Computed values

formula, space group, case, method, remark, total energy with respect to the Pbcn structure [meV atom⁻¹]
rutile GeO2, P42/mnm, started as rutile, MACE-MPA-0 (machine-learned potential), -, -34.11
ZrO2, P42/nmc, -, DFT (LDA), doubtful: it includes the strain energy of another functional's geometry, -92.26
alpha-W2C, P-3m1, -, DFT (PBE), doubtful: it includes the strain energy of another functional's geometry, 70.67
In2O3, Pnma, -, rSCAN, doubtful: it includes the strain energy of another functional's geometry, 187.4
γ-MgH2, Pbcn, relaxed from Pca21, WC, doubtful: it includes the strain energy of another functional's geometry, -0.010
anatase TiO2, I41/amd, -, DFT (PBEsol), -, -12.98